Simulation summary

[r2SCAN+rVV10] SnZrRu₂ (Fm-3m): bulk elastic modulus = 215 GPa